{"formula": "(2×1)-reconstructed Si(100) surface with each dimer atom capped by a single H", "case": "etch step (*Si)2(*SiH)Si• + F2(g) → (*Si)2(*SiH)SiF + F(g) (the dangling bond taking F from F2), 1.18 nm² cell", "xc": "r²SCAN+rVV10", "remark": "its k-points omit Γ, so the gap may be too wide", "vacuum-aligned HOMO level of the starting slab [eV]": -5.11, "slab LUMO energy vs. vacuum before the reaction step [eV]": -3.98}
{"formula": "α-cristobalite SiO2(101) with 4.9 single Si-OH groups per nm²", "case": "reaction O-Cu(acac)* + H2O → O-Cu(OH)* + Hacac (co-reactant's ligand exchange; following O-H* + Cu(acac)2 → O-Cu(acac)* + Hacac; the grafted Cu is bonded to one O of the surface), 1.63 nm² cell", "xc": "ωB97M-V//r²SCAN+rVV10", "remark": "r2SCAN+rVV10 missed its lab check on barriers; a higher saddle may lie on the way; the saddle may be that of another motion", "E_a (relative to the adsorbed state) [eV]": 1.25, "E_TS − E(separated reactants) [eV]": 0.30, "reverse barrier height with respect to the products in their adsorbed state [eV]": 0.07, "overall reaction barrier, maximum energy rise from any state to a subsequent state, including product desorption [eV]": 2.00}
{"formula": "V_N–H complex near the Al2O3/GaN(0001) interface", "case": "0.9 Å into the GaN from interface 2, the N face, (000-1), of GaN against Al2O3", "xc": "HSE06", "remark": "one site in one model; the passivant doesn't stay bonded at the defect; an unsure charge correction; not checked against measurements", "binding energy of H relative to a free H atom (positive if bound), charge state +2 before and after binding [eV]": 3.59}
{"formula": "fluorinated bixbyite In2O3(111), with 3.4 bridging F per nm²", "case": "Si atom (in C3H9Si; bonded to 3 C, and to F of the surface) of reacted SiMe3Cl (split into C3H9FSi (with F from the slab, with no bond to the surface) and Cl (on In)), coverage 0.56 per nm²", "xc": "r²SCAN on r²SCAN+rVV10 geometries", "remark": "other products may be lower", "Si Bader charge (ground state) [e]": 2.89, "Bader charge on Si in the core-hole state, including the charge of the hole [e]": 2.10, "adsorbate's uptake of Bader electrons in response to core ionisation (overstates the charge transfer)": 0.20}
{"formula": "amorphous WO3", "case": "reaction W-O + H2S → W-SH + H-O of one molecule with one W-O bond, at one 1.81 Å bond picked as typical, with the attacked W bonded to 4 O, and the leaving O to 2 W at an angle of 124° to the bond, in the product", "xc": "r²SCAN+rVV10", "remark": "a learned potential made the glass; its cells are open ones, with large voids; the attacked bond doesn't fully break", "interatomic distance from the attacked W center to the leaving-group O [Å]": 2.08, "distance from the molecule-derived S to the attacked W site [Å]": 2.39, "interatomic distance between the reacting molecule's S and the migrating H [Å]": 3.32, "distance of the transferred hydrogen atom from the leaving oxygen atom [Å]": 0.98}
{"formula": "amorphous indium gallium zinc oxide with an atomic ratio of In:Ga:Zn = 2:3:1", "case": "O atom (bonded to 2 In, 1 Ga and 1 Zn; 3.89 Å from the defect) at interstitial H (charge +1; as a hydroxyl; nearest metals Zn at 2.5 Å, In at 2.7 Å, Zn at 2.7 Å, In at 2.8 Å and Ga at 3.1 Å)", "xc": "r2SCAN", "remark": "such values missed their lab check; a learned potential made the glass; includes a lasting rearrangement of the glass", "¹⁷O NMR quadrupolar coupling parameter C_Q [MHz]": 3.69, "EFG tensor asymmetry": 0.84}
{"formula": "Ti3AlC(001)–amorphous HfO2–Ti3AlC(001) junction", "case": "O atom (bonded to 4 Hf at 2.09 to 2.49 Å; 3.9 Å from the defect's centre; 4.2 Å into the amorphous HfO2 from the electrode's outer plane) at interstitial O (1.2 Å outside the electrode's outer plane) in a stack", "xc": "LAK ΔSCF on r²SCAN geometries", "remark": "atoms' shifts narrowly missed their lab check; one small model of the interface; includes a wider rearrangement of the stack; the stack's own moments are left out; the shift's zero is unsure by a few tenths of an eV", "O 1s core-level shift (CLS) referenced to the average binding energy 3 to 5.5 Å from the metal in amorphous HfO2 with the defect absent [eV]": 0.16}
{"formula": "excess La atom in non-crystalline HfO2", "case": "charge +3, mean over cells", "xc": "r2SCAN", "remark": "not checked against measurements; a learned potential made the glass; a lower path may be missing", "effective migration barrier over 10 Å, measured from the lowest site [eV]": 5.95}
{"formula": "reaction Ir(Me-amd)(CO)2* → Ir(CO)2* + Me-amd* on Ir(111) precovered with 11.2 Al per nm²", "case": "1.61 nm² cell, Me-amd: N,N'-dimethylacetamidinate", "xc": "harmonic transition-state theory on r²SCAN+rVV10//rev-vdW-DF2", "remark": "the same calculation in rev-vdW-DF2 missed its lab check on clean surfaces' barriers; the surface itself rearranges; the search may have missed a lower arrangement of the layer; may be too fast, as any rise to the separated fragments isn't counted", "log10 of the reactive sticking coefficient at 300 °C": 0.0}
{"formula": "gaseous ZrF4(NCMe)", "case": "name: (acetonitrile)tetrafluorozirconium", "xc": "r²SCAN-D4//ωB97X-D3(BJ)", "remark": "not checked against measurements", "anion vertical detachment energy (after anion rearrangement) [eV]": 3.11}
{"formula": "monoclinic IGZO (InGaZnO4)", "sg": "No. 10", "case": "complex formed by a substitutional aluminum impurity at the gallium site and a fluorine interstitial, with its cations ordered, net spin 2 μB at charge +1 and 1 μB at charge 0", "xc": "r2SCAN", "remark": "the same atoms are lower as another defect; one charge would lose its carrier to a band", "mass-weighted atomic displacement between the relaxed +1 and 0 charge states [amu^½ Å]": 3.71, "largest single-atom relaxation between charge states +1 and 0 [Å]": 0.31}
{"formula": "zinc-blende SiGe", "sg": "F-43m", "case": "Sn on Ge's site next to a vacancy of Si, an ordered alloy, charge 0, spin 1, about C3v symmetry, nucleus: Sn with 3 Si at 2.69 to 2.70 Å, part of the defect, 3.12 Å from the atom with the most spin", "xc": "HSE06", "remark": "the ground state is unsure; probably depends on the cell's size; the isotropic part lacks core polarization", "¹¹⁹Sn isotropic hyperfine parameter [MHz]": 296, "anisotropic ¹¹⁹Sn hyperfine coupling constant b (A∥ = a + 2b) [MHz]": 5.62}
{"formula": "adsorbed SiH3CH3 on Si-terminated Mo3Si(110) carrying 17.7 pre-adsorbed F per nm²", "case": "1.35 nm² cell", "xc": "RPBE//rev-vdW-DF2", "remark": "the same calculation in rev-vdW-DF2 missed its lab check on clean surfaces; the surface itself rearranges", "adsorption energy E_ads (negative = bound) [eV]": 0.12}
{"formula": "reaction of Si(OH)3–OSi(OH)2F (model compound for SiO2) with HF and the H3O⁺ ion that cleaves the Si–O linkage in water", "case": "3 further explicit waters, etchant at 1 mol/L, its parts already together, associative path", "xc": "PBE0-D3(BJ)/SMD//B3LYP-D4", "remark": "this method missed its lab check", "relative Gibbs energy of the pre-reactive complex (25 °C, separated reactants as zero) [kJ/mol]": 20.5, "free energy of activation from the separated reactants to the first transition state at 25 °C (Si–F bond formation with 2 hydrogen transfers) [kJ/mol]": 60.0, "ΔG of the first intermediate (adduct) vs. separated reactants at 25 °C [kJ/mol]": 29.2, "free energy of intermediate 2 (an adduct) with respect to the isolated reactants at 25 °C [kJ/mol]": 51.1, "free energy of the product complex with respect to the isolated reactants at 25 °C [kJ/mol]": 13.9}
{"formula": "H-covered 2×2 In0.5Ga0.5P(001) surface", "case": "reaction SiH4(g) + H* → SiH3* + H2(g) (exchange with a surface group; the molecule's H atom bonds to the surface group's H atom, and the rest of the molecule stays on the surface) at a surface P atom, one H on each dimer, 1.28 nm² cell", "xc": "transition-state theory on ωB97M-V//r²SCAN+rVV10", "remark": "not checked against measurements; one random arrangement of the alloy", "log₁₀ of the rate of crossing the barrier from the gas, per free site, in s⁻¹, at p = 1 Torr and T = 400 °C": -7.1, "log₁₀ of the rate of crossing the barrier from the gas, per free site, in s⁻¹, at p = 1 Torr and T = 550 °C": -5.1, "log₁₀ of the rate of crossing the barrier from the gas, per free site, in s⁻¹, at p = 1 Torr and T = 700 °C": -3.7, "log10 of the surface reaction rate constant in s⁻¹, starting from the adsorbed state, at 400 °C": -0.7, "log10 of the surface reaction rate constant in s⁻¹, starting from the adsorbed state, at 550 °C": 1.6, "log10 of the surface reaction rate constant in s⁻¹, starting from the adsorbed state, at 700 °C": 3.2}
{"formula": "reaction Al(Me-amd)(CH3)2* → Al(Me-amd)(CH3)* + CH3* on Al-terminated NiAl(100)", "case": "Me-amd: N,N'-dimethylacetamidinate", "xc": "rev-vdW-DF2", "remark": "this method puts whole depositions too far uphill", "reaction energy with each species adsorbed separately [eV]": -0.53}